Formula & Symmetry & Theory & Remark & Highest-frequency Γ mode without LO–TO splitting [cm^-1] \\
\hline
tetragonal NaGa$_{2}$ & #139 & MACE-MPA-0 (machine-learned potential) & doubtful: it relaxed to a cell whose proportions differ from the given one's by over 8%; without LO-TO splitting & 158 \\
GaF3 & R-3c & GGA-PBEsol & without LO-TO splitting & 640 \\